Computed values

Task: estimate the DFT-HSE06 result for BaTiS2O in P4/mmm.
Answer: computed band-gap energy 1.04 eV

Q: What does DFT-PBEsol give for rutile TiO2?
A: The computed band-gap energy is 1.83 eV.
As measured, it has a band gap of 3.02 eV (rutile, indirect).

Q: What does DFT-PBEsol give for monoclinic SiGe3O8 in C2?
A: The computed band-gap energy is 3.74 eV.

Task: estimate the DFT-PBEsol result for a rhombohedral MnNiTe2(11-20) slab in R-3m (thickness t = 7.6 Å).
Answer: computed band-gap energy 0.00 eV

Q: What does DFT-PBEsol give for a (11-20) film of WP (about 10 Å thick, with N for the outermost P)?
A: The computed band-gap energy is 0.00 eV.

Q: What does PBE0@PBE give for a BC8 C(001) slab (8.9-Å-thick slab passivated with hydrogen)?
A: The computed band-gap energy is 3.93 eV.
In experiments on bulk C (diamond, Fd-3m), the band gap is 5.4 eV (300 K).

Q: What does PBE+D3(BJ) give for rhombohedral HfZr2Se6 in R-3 (remark: doubtful: the gap is so narrow that the bands may be crossed or inverted)?
A: The computed band-gap energy is 0.09 eV.

Q: What does RPBE+D3(BJ) give for an orthorhombic CsAgCl2(001) slab in Cmcm (thickness t = 5.8 Å)?
A: The computed band-gap energy is 2.94 eV.
As measured, CsAgCl2 (Cmcm) has an optical gap of 4.38 eV (powder, indirect, microcrystals grown with NaCl additive (Na/Ag = 0.5), Tauc plot).

Q: What does HSE03 give for γ-CuI in F-43m?
A: The computed band-gap energy is 2.48 eV.
Experimentally, CuI (F-43m) has a band gap of 2.95 eV (sphalerite, 298 K, direct).

Task: estimate the HSE06@PBE result for an orthorhombic In2O3(010) slab in Pbcn (thickness t = 5.6 Å).
Answer: computed band-gap energy 1.89 eV
In the lab, bulk In2O3 (bixbyite, Ia-3) shows a band gap of 2.9 eV (direct).

Task: estimate the DFT-r2SCAN result for a tetragonal Ti2CN(110) slab in P4/mmm (thickness t = 12.9 Å).
Answer: computed band-gap energy 0.00 eV

Task: estimate the DFT-PBE result for the (110) surface of θ-Al2O3 in C2/m (5.7 Å film).
Answer: computed band-gap energy 3.90 eV
Experimentally, bulk Al2O3 (θ, C2/m) has a band gap of 7.4 eV.

Task: estimate the DFT-r2SCAN result for a rhombohedral PbHgS2(11-20) slab in R3m (thickness t = 4.1 Å).
Answer: computed band-gap energy 2.18 eV

Task: estimate the r2SCAN+D3(BJ) result for a Cu3Au-type Au3Li(111) slab (thickness t = 9.2 Å).
Answer: computed band-gap energy 0.00 eV

Task: estimate the GLLB-SC result for orthorhombic SiGe in Ama2.
Answer: computed band-gap energy 0.78 eV
In the lab, Si0.5Ge0.5 (alloy, amorphous) shows an optical gap of 1.45 eV (film, hydrogenated a-Si,Ge:H, about 50 at.% Ge, glow discharge, Tauc plot).

Q: What does DFT-PBE give for an orthorhombic Zr4CN(010) slab in Cmmm (thickness t = 7.7 Å)?
A: The computed band-gap energy is 0.00 eV.